crystal & system & theory & d(P–Mn) at the defect [Å] \\
\hline
GaN & (Mn$_{Ga}$–P$_{N}$) defect complex, defect charge +1, Cs symmetry, near-C3v geometry & HSE06 at r²SCAN's lattice & 2.210 \\